| Compound | Space group | System | Functional | Electron affinity χ [eV] |
|---|---|---|---|---|
| ordered Mg₀.₅Hg₀.₂₅Zn₀.₂₅Te | P3m1 | (112̄0) surface, thickness t = 9.0 Å | r2SCAN | 3.68 |